First-principles data

Task: estimate the r2SCAN+rVV10 result for CeInSe<sub>2</sub> (cerium indium selenide) in R-3m, #166.
Answer: net magnetization 0.00 Bohr magnetons per atom

Task: estimate the r2SCAN+U+rVV10 result for Rb<sub>3</sub>CuBr<sub>5</sub> (rubidium copper bromide) in I422, #97.
Answer: net magnetization 0.11 Bohr magnetons per atom

Q: What does r2SCAN+U+rVV10 give for YFe2Br8 in Cm?
A: The net magnetization is 0.00 Bohr magnetons per atom.

Task: estimate the r²SCAN result for V<sub>2</sub>WMn intermetallic in F-43m, #216.
Answer: net magnetization 0.17 Bohr magnetons per atom

Q: What does r²SCAN give for CuCePH in P-3m1, #164?
A: The net magnetization is 0.00 Bohr magnetons per atom.

Q: What does r²SCAN give for CaCu2GaF8 in C2/m?
A: The net magnetization is 0.08 Bohr magnetons per atom.

Task: estimate the r²SCAN result for La<sub>2</sub>Co<sub>3</sub>Ge (lanthanum cobalt germanide) in R-3m, #166.
Answer: net magnetization 0.00 Bohr magnetons per atom

Q: What does r²SCAN give for Cs2K2IrO4 in C2/m?
A: The net magnetization is 0.00 Bohr magnetons per atom.